First-principles data

We ran r²SCAN on Ca₃GaO in Pm3̄m, no. 221 and found that its bulk modulus is 56 GPa.